ScNbO4 (Cmc21) by r2SCAN meta-GGA (remark: without LO-TO splitting) -> highest zone-center phonon 949 cm-1